{"compound": "wurtzite AlN", "space_group": "P63mc", "system": "Re on Al's site, charge +2, 2 unpaired electrons", "method": "PBEsol (partly with r²SCAN force constants) + T-matrix", "remark": "not checked against measurements; the defect's scattering is probably a little low; a charged defect's resonance can depend on the cell's size; leaves out scattering by the defect's spin or reorientation", "lowest phonon scattering resonance frequency (sharp or broad) from phase-shift analysis [THz]": 2.2}
{"compound": "monoclinic ZrO2", "space_group": "P21/c", "system": "point defect Au_{Zr}, net spin 0 μB at charge +1 and 1 μB at charge 0", "method": "HISS", "remark": "one charge is never the lowest (negative U); one vibration describes it poorly; from an extrapolated curve; such values missed their lab check", "Huang-Rhys parameter for charge state +1, from the relaxed geometry of charge state 0": 46}
{"compound": "Ga-Zn-O in the amorphous phase (Ga:Zn at. ratio 1:1)", "system": "O atom (bonded to 3 Ga and 1 Zn; to 2 Ga and 1 Zn without the defect; 3.54 Å from the defect) at an O vacancy holding one H (charge -1; as H on metal; the missing O was bonded to 1 Ga and 3 Zn; nearest metals Zn at 1.7 Å, Zn at 1.9 Å, Ga at 2.2 Å, Zn at 2.6 Å and Ga at 3.2 Å)", "method": "HSE06 on r²SCAN geometries", "remark": "such values missed their lab check; a learned potential made the glass; metals trap two of the electrons", "NQCC C_Q for ¹⁷O [MHz]": 3.00}
{"compound": "tetragonal SrTiO3", "space_group": "I4/mcm", "system": "Hg on Ti's site, net spin 1 μB at charge -1 and 0 μB at charge -2", "method": "HSE", "remark": "one charge is never the lowest (negative U); depends on the cell's size; may include a distortion of the host itself; such energies were too low in their lab check", "vertical emission energy for radiative electron capture at charge state -1 [eV]": 1.28, "vertical electron photoionization energy of the defect in charge state -2 [eV]": 3.32, "optical ionization energy (vertical) for hole detrapping from charge -1 [eV]": 2.07}
{"compound": "amorphous SiO2 with a surface OH density of 4.1 nm⁻²", "system": "band of the N-C stretch of CH3 bonded to N (mixed with the N-C stretch of CH2 bonded to C and N; one mode per cell) at the reacting site after the step O-H* + (O)2Hf(NEtMe)2* → (O)3Hf(NEtMe)* + HNEtMe (earlier: Hf(NEtMe)4 binds at O-H and loses NEtMe as HNEtMe, then the grafted group loses NEtMe as HNEtMe to another O-H), 1.5 nm² cell", "method": "rev-vdW-DF2", "remark": "not checked against measurements; one small patch, and a learned potential made the glass; the product may have lower forms", "IR intensity per cell with the field normal to the surface [km/mol]": 0.1}
{"compound": "bilayer of α-In2Se3-type Al2Te3 (fourfold side down) on α-In2Se3-type Al2Te3 (fourfold side up) in AcBbA AbBcA stacking", "system": "sites lettered from the bottom, anions in capitals", "method": "optB86b-vdW", "remark": "not checked against measurements; sensitive to the choice of valence shells", "ΔE relative to AcBbA BcCaB stacking [meV per unit cell]": 89.27, "interlayer distance between facing atomic planes [Å]": 4.224}
{"compound": "GaN", "system": "nearest-neighbor Mn_{Ga}–S_{N} pair, net spin 4 μB at charge +1 and 5 μB at charge 0, in a metastable form at charge +1", "method": "r²SCAN", "remark": "such values missed their lab check", "emission bandwidth at 0 K for electron capture by a center of charge +1 [eV]": 0.44}
{"compound": "hexagonal La2O3", "space_group": "P-3m1", "system": "point defect Cr_{La}, charge -1, spin 2, about C1 symmetry", "method": "r²SCAN on HSE06 geometries", "total chromium spin population [electrons]": 3.68, "total lanthanum spin population [electrons]": 0.07, "total oxygen spin population [electrons]": 0.25}
{"compound": "sublimation 1/2 Al2(C11H23NO3)2(Me)2(s) → AlC12H26NO3(g) (C11H23NO3 has SMILES COCCN(CC(C)(C)[O-])CC(C)(C)[O-])", "system": "molecular crystal, space group P-1, 1 formula unit per primitive cell", "method": "rev-vdW-DF2", "remark": "this method missed its lab check on differences between like compounds; this functional's sublimation energies depend on the pseudopotentials", "static sublimation energy without vibrational contributions [kJ mol⁻¹]": 188.7, "enthalpy of sublimation at 298 K [kJ mol⁻¹]": 181.8}
{"compound": "alpha-Al2O3", "system": "nearest-neighbor Hf_{Al}–H_{i} pair, in its lowest form at each charge", "method": "DD-r²SCAN", "remark": "the pair may not be bound; not checked against measurements", "(0/+2) defect level above the top of the valence band [eV]": 5.32, "pressure coefficient of the (+2/0) charge transition level with respect to the valence band edge [meV/GPa]": -11, "pressure coefficient of the depth of the (+2/0) charge transition level below the conduction band edge [meV/GPa]": 61}
{"compound": "monoclinic HfO2(001) after fluorination, with 7.6 F atoms/nm² in bridge sites", "system": "Si atom (bonded to N and 3 C) of intact adsorbed SiMe3(NMe2), coverage 0.95 per nm²", "method": "PBEsol ΔSCF on r²SCAN+rVV10 geometries", "remark": "its lab check passed, but had no case like this; one of several forms of this termination; the surface is metastable, as it has a lower form", "Si 2p3/2 core-level binding energy (CLBE, from the surface's pre-adsorption vacuum level, aligned to one measured peak) [eV]": 106.29}
{"compound": "CH3C(CH)N on Al/Cu-terminated θ-CuAl2(101)", "method": "rev-vdW-DF2", "remark": "the surface itself rearranges", "Bader net charge Q_ads [e]": -2.33, "adsorption-induced work function shift Δφ for a surface area of 1.41 nm² per adsorbate [eV]": -0.36, "highest harmonic vibrational frequency of the adsorbate [cm-1]": 3032}